{"compound": "amorphous In-Ga-Zn oxide (In:Ga:Zn = 3:2:1)", "system": "O atom (bonded to 1 In and 2 Ga; to 2 In and 2 Ga without the defect; 2.50 Å from the defect) at an O vacancy (charge +2; the missing O was bonded to 3 In; nearest metals In at 2.0 Å, In at 2.3 Å, In at 2.4 Å, Ga at 3.1 Å and Ga at 3.4 Å)", "method": "HSE06 on r²SCAN geometries", "remark": "such values missed their lab check; a learned potential made the glass", "C_Q(¹⁷O) [MHz]": 4.67}
{"compound": "Ru(0001) slab with an ordered (2×2) overlayer of O adatoms in threefold hcp positions (¼ monolayer)", "system": "C atom (in C14H17Ru; bonded to H, 2 C and Ru; one of 7 alike) of the adsorbed product of the step Ru(EtCp)2 → C14H17Ru* + H* (Ru(EtCp)2 dissociates at a C-H bond of an ethyl's CH3), at a coverage of 0.99/nm²", "method": "r²SCAN ΔSCF on r²SCAN+rVV10 geometries", "remark": "not checked against measurements; the product may have lower forms", "core-level C 1s binding-energy shift (relative to C bonded to H, 2 C and Ru in gaseous Ru(EtCp)2, the lower in binding energy of 2 such, after adding the adsorbate-free surface's work function) [eV]": -0.22, "initial-state part of the C 1s shift (relative to C bonded to H, 2 C and Ru in gaseous Ru(EtCp)2, the lower in binding energy of 2 such, after adding the adsorbate-free surface's work function) [eV]": 1.43, "final-state (screening) part of the C 1s shift (relative to C bonded to H, 2 C and Ru in gaseous Ru(EtCp)2, the lower in binding energy of 2 such, after adding the adsorbate-free surface's work function) [eV]": -1.65}
{"compound": "fluorinated rutile SnO2(110), with 9.3 F per nm²", "system": "reaction Sn* + 4 F* + 4 SiBr4(g) → Sn vacancy + SnBr4(g) + 4 SiFBr3(g) at a top Sn atom (originally bonded to 5 O and 1 F), 1.29 nm² cell", "method": "RPBE//r²SCAN+rVV10", "remark": "r2SCAN+rVV10 missed its lab check on which materials etch; sensitive to the slab's thickness", "overall energy of reaction per atom etched [eV]": -1.22}
{"compound": "zinc-blende GaP", "space_group": "F-43m, #216", "system": "Cu_{Ga} defect, charge -1, spin 1/2, about C1 symmetry, nucleus: P with 1 Cu at 2.29 Å and 3 Ga at 2.33 to 2.36 Å, 2.29 Å from the atom with the most spin", "method": "DD-PBE0 on HSE06 geometries", "spin density integrated over the atom's Voronoi cell [electrons]": 0.102}
{"compound": "initially bare rutile GeO2(110), after replacing 3.7 O per nm² by 2 Br each", "system": "1.07 nm² cell", "method": "r²SCAN+rVV10", "remark": "a rebuilt layer, which a real surface needn't reach; sensitive to the slab's thickness; this coverage is unstable against its neighbours, or a lower structure was missed", "change in the vacuum level from the unmodified surface, with potentials aligned deep in the slab [eV]": 0.02}
{"compound": "reaction Ni(iPr-amd)2* → Ni(CH3CH(CH2)NC(CH3)NCH(CH3)CH3)(iPr-amd)* + H* on Al/Ni-terminated NiAl(110) precovered with 8.5 H per nm²", "system": "1.64 nm² cell, iPr-amd: N,N'-diisopropylacetamidinate", "method": "optB88-vdW//rev-vdW-DF2", "remark": "the same calculation in rev-vdW-DF2 missed its lab check on clean surfaces' barriers; the barrier may be too low, as DFT didn't follow the whole path; the clean surface was searched harder than the layer", "ΔE_TS relative to the clean surface (gas-phase reference for both) [eV]": 0.57}
{"compound": "m-ZrO2", "system": "Pt_{Zr} defect, total spin moment of 1 μB in the -1 charge state and 0 μB in the -2 charge state, with a metastable structure in the -1 charge state", "method": "HISS", "remark": "one charge is never the lowest (negative U); such values missed their lab check", "FWHM at 0 K of the luminescence from electron capture by a centre of charge -1 [eV]": 0.51}
{"compound": "amorphous indium-gallium oxide (1:1 In:Ga)", "system": "O atom (of a hydroxyl; neighbours In at 2.18 Å (which has 5 O), In at 2.18 Å (6 O), In at 2.39 Å (6 O); H at 0.976 Å; 0.98 Å from the defect) at interstitial H (charge +1; as a hydroxyl; nearest metals In at 2.5 Å, In at 2.6 Å, In at 2.7 Å, Ga at 2.8 Å and Ga at 2.8 Å)", "method": "LAK with a full core hole on r²SCAN geometries", "remark": "such values missed their lab check; a learned potential made the glass; includes a lasting rearrangement of the glass", "O K-edge onset energy relative to that of the same atom in the defect-free cell [eV]": 2.48, "O K-edge absorption centroid shift relative to the same atom without the defect [eV]": 1.05}
{"compound": "zinc-blende GaSb", "system": "Be_{Ga} defect, charge -1, atom: Ga with 4 Sb at 2.65 to 2.67 Å, 4.3 Å from the defect", "method": "DFT-r2SCAN", "net Bader charge on Ga in the ground state [e]": 0.31, "change in Ga Bader charge relative to the perfect crystal [e]": 0.00}
{"compound": "HfO2/SiO2 on Si0.75Ge0.25(001) strained to Si", "system": "O atom (bonded to 2 Si at 1.61 to 1.64 Å with an angle of 141°; 4.1 Å from the defect's centre; 0.8 Å into the amorphous SiO2 from the Si0.75Ge0.25/SiO2 interface at the channel's lower face) at a Si dangling bond (backed by two Ge and one Si) with added Cl (charge 0; 0.1 Å into the Si0.75Ge0.25 from the Si0.75Ge0.25/SiO2 interface at the channel's lower face) in a stack", "method": "PBEsol ΔSCF on HSE06 geometries", "remark": "atoms' shifts narrowly missed their lab check; one small model of the interface; the alloy is an ordered stand-in", "O 1s core-level shift relative to the mean binding energy inside the defect-free amorphous SiO2 on the channel's upper face [eV]": -0.63, "ground-state part of the O 1s core-level binding-energy shift vs. the average line in defect-free a-SiO2 on the channel's upper face [eV]": -0.01, "ΔE_FS(O 1s) relative to the mean line in defect-free amorphous SiO2 on the channel's upper face [eV]": -0.62}
{"compound": "a single Cu adatom on Al(111) with Co in a quarter of its top layer", "method": "DFT-PBEsol", "remark": "the adatom is partly embedded, or the surface buckles under it; the clean slab's structure differs between functionals; the added element's arrangement is assumed", "distance to the closest Al atom at the energetically most favorable site [Å]": 2.47, "adatom z coordinate at its ground-state site, with the clean surface's topmost atom at z = 0 [Å]": -0.04, "atoms-in-molecules (AIM) charge at the lowest-energy site [e]": -1.26, "magnitude of the adatom's Hirshfeld magnetic moment (spin only) at the lowest-energy site [Bohr magnetons]": 0.00}
{"compound": "wurtzite AlN", "space_group": "P63mc", "system": "W on Al's site, charge -1, spin 2, about Cs symmetry, nucleus: Al with 4 N at 1.85 to 1.91 Å, 3.07 Å from the atom with the most spin", "method": "PBEsol on HSE06 geometries", "remark": "sensitive to the k-mesh", "spin density integrated over the atom's Voronoi cell [electrons]": 0.017}
{"compound": "otherwise H-passivated (111) surface of Si", "system": "band of the Ge-H stretch of GeH bonded to three Si (one mode per cell) at the reacting site before the step Cl* + H* → HCl(g) (at two neighbouring top atoms (Ge-Cl and Ge-H)), slab model with a cell area of 1.2 nm²", "method": "DFT-PBEsol", "remark": "not checked against measurements", "infrared intensity per cell for polarization perpendicular to the surface [km/mol]": 12}
{"compound": "cubic CdTe", "system": "(Ag_{Cd} + Na_{Cd}) complex, charge 0, Cs symmetry, local vibrational mode: the 4th highest of 4 found about its light atoms, mostly of atoms other than the defect's Na", "method": "DFT-r2SCAN", "remark": "may lie within the host's longitudinal optical band", "fraction of the mode's kinetic energy on a Cd atom 3.35 Å from the defect's Na atom (larger fraction of 2 such atoms)": 0.02, "fraction of the mode's kinetic energy on a Cd atom 3.35 Å from the defect's Na atom (smaller fraction of 2 such atoms)": 0.02}
{"compound": "wurtzite GaN", "space_group": "P63mc", "system": "Fe on Ga's site next to S on N's site, charge 0, spin 2, about Cs symmetry, nucleus: Fe with 3 N at 1.97 to 2.05 Å and 1 S at 2.29 Å, part of the defect and with the most spin", "method": "DFT-HSE06", "remark": "transition-metal guests' couplings missed their lab check; the orbital term is left out, and may be large", "⁵⁷Fe principal HFCC (least of the three by magnitude) [MHz]": 2.26, "⁵⁷Fe hyperfine principal value of intermediate magnitude [MHz]": -13.9, "⁵⁷Fe hyperfine A-tensor principal value (largest in magnitude) [MHz]": -15.7, "core-electron contribution to the iron-57 contact hyperfine constant [MHz]": -28.9}
{"compound": "wet chemical oxidation of the Ge-Si bond in SiGe (cluster model Ge(SiH3)(OH)2-SiH3) by aqueous H2O2", "system": "1 extra explicit H2O, etchant concentration 1 mol/L, multi-step oxidative route", "method": "B3LYP-D4/C-PCM", "remark": "this method missed its lab check; ωB97M-V's barriers for Ge and SiGe are far above those from measured etch rates", "Gibbs free energy increase at 25 °C between the two points that define the ωB97M-V barrier [kJ/mol]": 84.6}
{"compound": "H-terminated Ge(100)-(2×1) (one H per dimer atom)", "system": "C atom (in C2H6In; bonded to 3 H and In; one of 2 alike) of reacted InMe3 (split into C2H6In (on Ge) and CH3 (on Ge)), at a coverage of 0.78/nm²", "method": "r²SCAN ΔSCF on r²SCAN+rVV10 geometries", "remark": "not checked against measurements; other products may be lower", "ΔE_B(C 1s) relative to gas-phase TMIn (C bound to 3 H and In) [eV]": -0.92, "initial-state component of the C 1s core-level shift (CLS) with respect to C bonded to 3 H and In in the free InMe3 molecule [eV]": 0.63, "final-state (screening) part of the C 1s shift relative to C bonded to 3 H and In in gaseous InMe3 [eV]": -1.55}
{"compound": "intermediate in the aqueous oxidation of the Si-H bond of SiH-H on an edge of a ten-atom cage cut from silicon and capped with H, as on a (100) face (a cluster model of silicon) by H2O2 with F⁻", "system": "3 further explicit waters, etchant at 1 mol/L, its parts already together, multistep oxidation; at this point: adduct", "method": "ωB97M-V/SMD//B3LYP-D4", "Si-H WBO (bond to leaving group)": 0.88, "charge of the central Si in Knizia's intrinsic atomic orbital scheme [e]": 0.52, "leaving H atom charge (IAO) [e]": -0.16, "Wiberg bond order (WBO) of the new silicon–oxygen bond": 0.35}
{"compound": "iodine loss from adsorbed SiCl2I2 (SiCl2I2* → SiCl2I* + I*) on the Ni/Si-terminated NiSi(010) slab with bulk axes b < a < c", "method": "RPBE//rev-vdW-DF2", "transition-state energy referenced to the vapor-phase reactant [eV]": 0.55}
{"compound": "diamond (110) face with all other surface sites capped by H atoms", "system": "reaction B(CH3)3(g) → B(CH3)2* + CH3* (dissociative adsorption) at two bonded surface atoms (bare C and bare C), 1.07 nm² simulation cell", "method": "r²SCAN+rVV10", "transition-state interatomic distance of the B–C bond made in the reaction [Å]": 1.71, "R(C-C) in the transition-state geometry, new bond [Å]": 2.23, "d(B–C) at the TS (bond cleaved) [Å]": 1.97, "lower bound on the TS imaginary frequency [cm⁻¹]": 539}
{"compound": "otherwise clean GaN(10-10) surface", "system": "reaction H* + H* → H2(g) (recombinative desorption) at two bonded surface atoms (B-H and N-H), 1.32 nm² simulation cell", "method": "transition-state theory on RPBE//r²SCAN+rVV10", "remark": "r2SCAN+rVV10 missed its lab check on barriers", "log k (base 10, s⁻¹), 700 °C": 3.8, "log k (base 10, s⁻¹), 900 °C": 5.4, "log k (base 10, s⁻¹), 1100 °C": 6.6}
{"compound": "an O vacancy with added N near the interface of amorphous HfO2 on amorphous SiO2", "system": "2.0 Å into the amorphous HfO2 from interface 1", "method": "TASK", "remark": "one site in one model; the glass itself may hold the carrier; the same calculation in HSE06 missed its lab check", "(+2/-1) charge transition level above the VBM of amorphous HfO2 [eV]": 0.82}
{"compound": "α-quartz SiO2", "space_group": "P3221", "system": "Bi on Si's site, charge 0, spin 1/2, about C1 symmetry, nucleus: Si with 4 O at 1.60 to 1.62 Å, 4.27 Å from the atom with the most spin", "method": "PBEsol on HSE06 geometries", "remark": "the isotropic part lacks core polarization", "isotropic hyperfine constant a(²⁹Si) [MHz]": -13.3, "silicon-29 dipolar hyperfine coupling constant (A∥ − A_iso)/2 [MHz]": -1.38}
{"compound": "zinc-blende SiGe", "space_group": "F-43m", "system": "Mn on Si's site, an ordered alloy, charge 0, spin 3/2, about C3v symmetry, nucleus: Mn with 4 Ge at 2.45 to 2.51 Å, part of the defect and with the most spin", "method": "PBEsol on HSE06 geometries", "remark": "may be spin-contaminated; sensitive to the k-mesh", "spin density integrated over the atom's Voronoi cell [electrons]": 3.692}
{"compound": "amorphous In-Ga-Zn oxide (In:Ga:Zn = 2:1:3)", "system": "nearest metal to an H on metal at an O vacancy holding one H (charge -1; with two electrons trapped on metals)", "method": "LAK on r²SCAN geometries", "remark": "such values missed their lab check; a learned potential made the glass; most sites may ionize in a larger cell; some sites aren't minima in HSE06; some sites include a lasting rearrangement of the glass; most sites are probably less stable than at charge +1", "⁷¹Ga nuclear quadrupole coupling constant C_Q (mean absolute value, 4 sites with Ga in that position) [MHz]": 18.0, "magnitude of the weakest ⁷¹Ga NMR quadrupolar coupling C_Q among 4 such Ga sites [MHz]": 13.6, "largest magnitude of the ⁷¹Ga quadrupole coupling constant C_Q over 4 sites where the metal is Ga [MHz]": 25.9, "site-to-site variation (1σ) in the magnitude of the ⁷¹Ga nuclear quadrupole coupling constant C_Q among 4 gallium sites [MHz]": 5.5}
{"compound": "inward diffusion of C at the Ti(0001) surface", "system": "1.9 C atoms/nm², from its most stable site on the surface to that up to 2.15 Å deep", "method": "BEEF-vdW + harmonic transition-state theory on rescaled rev-vdW-DF2 geometries and vibrations", "remark": "the same calculation in rev-vdW-DF2 missed its lab check; magnetic, but relaxed without spin", "log10 of the rate coefficient in 1/s at 200 °C": 11.1, "log10 of the rate coefficient in 1/s at 300 °C": 11.5, "log10 of the rate coefficient in 1/s at 400 °C": 11.7}
{"compound": "gas-phase dissociative ionization e⁻ + SeH(NMe2) → SeH + NMe2⁺ (rearranged) + 2 e⁻", "method": "PBE0-D3(BJ)//ωB97X-D3(BJ)", "remark": "not checked against measurements", "0 K thermochemical threshold energy [eV]": 7.84}
{"compound": "two-dimensional SiS monolayer with the SnS-type lattice", "system": "coherent reversal path at constant lattice", "method": "r²SCAN+rVV10", "remark": "not checked against measurements; the gap closes away from the polar form, so it's sensitive to the k-mesh", "switching energy barrier [meV per 4-atom cell]": 945.27}
{"compound": "cyclo[CH(SiI2)CHCHCHCH](ads) → cyclo[CH(SiI)CHCHCHCH](ads) + I(ads) on Si/Ti-terminated TiSi2(131) (C54 structure, axes a < b < c)", "method": "RPBE//rev-vdW-DF2", "E_TS − E_IS, with the adsorbed reactant as initial state [eV]": 0.30}
{"compound": "inward hopping of F atoms at the Ti5Si3(0001) surface with Si/Ti termination", "system": "10.4 fluorine adatoms per square nanometer (5 per cell), all left on the surface but the most weakly bound, which moves from its best buried site no deeper than 2.15 Å to its best site 2.15 to 4.3 Å deep", "method": "RPBE on rescaled rev-vdW-DF2 geometries", "remark": "not checked against measurements", "overall activation barrier E_a (not ZPE-corrected) [eV]": 1.38}
{"compound": "the reaction AlH(CH3)2* → Al(CH3)2* + H* on Al-terminated Al3Ta(110) precovered with 8.6 Cl per nm²", "system": "1.4 nm² cell", "method": "harmonic transition-state theory on r²SCAN+rVV10//rev-vdW-DF2", "remark": "the same calculation in rev-vdW-DF2 missed its lab check on clean surfaces' barriers; the surface itself rearranges; the layer rearranges into a lower form than its reference; the layer has a lower arrangement that the search missed; counts from the reactant's rearranged layer; may include a further rebuilding of the surface; the barrier may be too low, as DFT didn't follow the whole path", "log10 k_f(200 °C) in s⁻¹": 12.4, "log10 k_f(300 °C) in s⁻¹": 12.6, "log10 k_f(400 °C) in s⁻¹": 12.7}
{"compound": "hydroxylated wurtzite ZnO(0001) (5.6 bridging OH/nm²)", "system": "surface Zn atom (bonded to 3 O, and to Cl of the adsorbate; 1.4 Å below the adsorbate-free surface's top heavy atom; Zn-O 1.92 to 1.96 Å, Zn-adsorbate Cl 2.41 Å) beside intact adsorbed HfCl4, at a coverage of 0.92/nm²", "method": "r²SCAN ΔSCF on r²SCAN+rVV10 geometries", "remark": "its lab check passed, but had no case like this; the slab has an unscreened polarization field; a bond of the surface opens", "screening component of the substrate-referenced zinc 2p3/2 binding-energy shift [eV]": 0.02}